Crystal & System & Theory & Remark & E$_{mix}$ (reference: In$_2$TeSe and In$_2$TeS sheets of the same type) [meV per atom] \\
\hline
In$_6$Te$_3$Se$_2$S & two-dimensional crystal & WC & doubtful: it includes the strain energy of another functional's geometry & 2.061 \\
In$_8$Te$_4$SeS$_3$ & two-dimensional crystal & HSE06 hybrid DFT & doubtful: it includes the strain energy of another functional's geometry & -0.387 \\